Computed values

r²SCAN run on YCmV2O8 [#119] finished: mh (∥ ab) = 23 m0, hole effective mass along the c axis = 6.1 m0
r²SCAN run on Li3Ag3P2S8 [#1] finished: hole effective mass along a direction 18° from [01−1] = 0.88 m0, hole effective mass along a direction 19° from [1−1−1] = 2.4 m0, hole effective mass along a direction 13° from [110] = 3.0 m0
r2SCAN+rVV10 run on Tl2SnSeS [#11] finished: mh at 6° to the (001) plane normal = 0.14 m0, b-axis hole mass mh,b = 0.20 m0, hole effective mass at 6° from the a axis = 0.65 m0
r²SCAN run on K2CaZn2O4 [#12] finished: hole effective mass along the c axis = 1.9 m0, b-axis hole mass mh,b = 2.2 m0, hole effective mass along a* = 32 m0
r²SCAN run on Rb4PrAc3O8 [#166] finished: mh (∥ ab) = 1.3 m0, hole effective mass along the c axis = 2.9 m0
r²SCAN run on Sr2PtHfO6 [P21/c] finished: b-axis hole mass mh,b = 2.7 m0, effective mass of holes at 3° to the c-axis = 3.1 m0, mh* (3° from a*) = 3.2 m0
r²SCAN run on beta-Zn2P2O7 [C2/m] finished: mh at 30° to the (001) plane normal = 0.99 m0, b-axis hole mass mh,b = 1.1 m0, hole effective mass at 30° from the a axis = 5.7 m0
r2SCAN+rVV10 run on C20H26O16Zn2 [#2] finished: hole effective mass at 8° from the a axis = 2.2 m0, effective hole mass along a direction 4 degrees from the crystallographic b axis = 15 m0
r²SCAN run on GdDyO2(OH)2 [#6] finished: hole effective mass along a = 1.2 m0, b-axis hole mass mh,b = 1.6 m0, hole effective mass mh* normal to the (001) plane = 12 m0
r²SCAN run on RbAgMg2F6 [#123] finished: mh (∥ ab) = 2.8 m0
r²SCAN run on CaMgZn2H8 [#147] finished: mh (∥ ab) = 1.1 m0, hole effective mass along the c axis = 1.5 m0
r2SCAN+rVV10 run on C10H15N3O5 [#4] finished: mh* (19° from a*) = 4.4 m0, b-axis hole mass mh,b = 11 m0, effective mass of holes at 19° to the c-axis = 12 m0
r²SCAN run on LaErS3 [#62] finished: hole effective mass along a = 1.1 m0, b-axis hole mass mh,b = 1.5 m0, hole effective mass along the c axis = 2.7 m0
r²SCAN run on Nd2O2S [P-3m1] finished: mh (∥ ab) = 1.0 m0, hole effective mass along the c axis = 3.4 m0
r2SCAN+rVV10 run on Sr2CeNpP4 [#10] finished: hole effective mass along a = 0.55 m0, b-axis hole mass mh,b = 1.9 m0, hole effective mass mh* normal to the (001) plane = 2.0 m0
r2SCAN+rVV10 run on silicon monotelluride [#36] finished: hole effective mass along the c axis = 0.30 m0, b-axis hole mass mh,b = 1.2 m0, hole effective mass along a = 2.4 m0